{"formula": "Na6LaSb3 (10-17) surface", "sg": "R-3m, no. 166", "xc": "r²SCAN", "surface energy γ [J/m2]": 0.44}